CsMnCl4 in P21/c
functional: r2SCAN+U
calculated density: 3.10 g/cc
E_compound − E_competing phases: 51 meV per atom

TaVGeC in P3̄m1
functional: r²SCAN
net magnetic moment μ: 0.00 μB per atom

CaHfCl6 in P312
functional: r2SCAN+rVV10
calculated density: 3.15 g/cc
E_compound − E_competing phases: -4 meV per atom
atomization energy per atom: 4.51 eV/atom

SrZnBiH in P3m1
functional: HSE
volume per atom: 22.6 Å³/atom

CsAuHg in Pnma
functional: r²SCAN
E_f: -0.32 eV/atom

YAlO3 in Pnma
functional: derived from the RPA on formation and cohesion (on PBEsol's orbitals)
E_form(RPA) normalised by the number of O atoms: -6.08 eV

MnRhO3 in C2
functional: r2SCAN+U
remark: the magnetic order is undecided
largest local moment: 3.50 Bohr magnetons
spontaneous magnetization: 0.89 T
magnitude of the spin polarisation of the Fermi-level density of states: 100 %
E(lowest non-FM order) − E(FM): 2 meV per magnetic atom

BaCo₂F₆ in Pmmn
functional: r²SCAN
largest local moment: 2.57 Bohr magnetons
spontaneous magnetization: 0.00 T

LaBO₃ in R3̄c
functional: HSE
computed bandgap energy: 6.31 eV

K₂NiSe₂ in Ibam
functional: r²SCAN
net magnetic moment μ: 0.00 μB per atom

Ti₅Sb₂S₃ in R3̄m, no spin
functional: GGA-PBE
E_f: -1.01 eV/atom

Zr2B in P63/mmc
functional: r²SCAN
calculated density: 6.28 g/cc
atomization energy per atom: 6.33 eV/atom
DOS(E_F): 0.83 per eV per atom